Calculated properties

amorphous Ti90Zn10 oxide by r2SCAN with HSE06's shift (remark: a learned potential made the glass) -> calculated Tauc bandgap E<sub>g</sub> 4.06 eV, optical constant n at 633 nm 2.418
a-Zr<sub>56</sub>B<sub>25</sub>Ir<sub>14</sub>Si<sub>5</sub> by DFT-r2SCAN (remark: a learned potential made the glass) -> density ρ 7.916 g/cm3, per-atom formation energy -0.488 eV per atom
non-crystalline Te<sub>64</sub>As<sub>21</sub>Ge<sub>15</sub> by r2SCAN with HSE06's shift (remark: a learned potential made the glass) -> optical constant n at 1550 nm 4.355
non-crystalline ZnO-In<sub>2</sub>O<sub>3</sub> (29 mol% In<sub>2</sub>O<sub>3</sub>, balance ZnO) by DFT-r2SCAN (remark: a learned potential made the glass) -> total dielectric constant (electronic + ionic) 14.2